First-principles data

Q: What does DFT (LDA) give for La-doped rutile TiO₂ with 2 La replacing Ti and 1 O vacancy per 8 formula units (most energetically favorable configuration examined, (110) film epitaxially constrained to the SnO₂ lattice, symmetry P1) (remark: not checked against measurements; the rutile cell is probably only metastable; the rutile cell is partly reconstructed; for one orientation of the dopants; the film keeps a shear from its dopants' order)?
A: The in-plane epitaxial strain applied through basal lattice constant a (positive for tension) is -4.77 % and the ε_in-plane imposed through lattice constant c (tensile strain positive) is 5.28 %.

Q: What does r2SCAN+rVV10 give for rutile TiO2 with 2 Al for Ti and 1 O vacancy in 8 formula units (lowest arrangement found, (110) film clamped to the lattice of SnO2, space group P1) (remark: not checked against measurements; the film keeps a shear from its dopants' order)?
A: The in-plane epitaxial strain applied through basal lattice constant a (positive for tension) is 4.71 % and the ε_in-plane imposed through lattice constant c (tensile strain positive) is 8.37 %.

Q: What does DFT (LDA) give for Mg-doped rutile TiO₂ with 1 Mg replacing Ti and 1 O vacancy per 8 formula units (most energetically favorable configuration examined, (101) film epitaxially constrained to the IrO₂ lattice, symmetry P1) (remark: not checked against measurements; for one orientation of the dopants; the film keeps a shear from its dopants' order)?
A: The in-plane epitaxial strain applied through basal lattice constant a (positive for tension) is -2.74 % and the ε_in-plane imposed through lattice constant c (tensile strain positive) is 6.35 %.